Simulation summary

crystal & space group & case & method & result \\
\hline
Li6TeS2 & P-3m1 & - & HSE06+D3 & magnetic moment 0.00 μB per atom \\
ScAsO4 & Cmmm & temperature: 300 & DFT-r2SCAN & lattice thermal conductivity in its best direction at 300 K by the Boltzmann equation in r2SCAN 31.61 W/(m K); mean lattice thermal conductivity with one isotope of each element at 300 K by the Boltzmann equation in r2SCAN 21.96 W/(m K); share of the heat-carrying phonons' scattering that is by four-phonon collisions at 300 K by the Boltzmann equation in r2SCAN 5.6 %; free path beyond which half of the heat is carried at 300 K by the Boltzmann equation in r2SCAN 33.5 nm; lattice thermal conductivity along a at 300 K by the Boltzmann equation in r2SCAN 12.42 W/(m K); lattice thermal conductivity along b at 300 K by the Boltzmann equation in r2SCAN 21.79 W/(m K) \\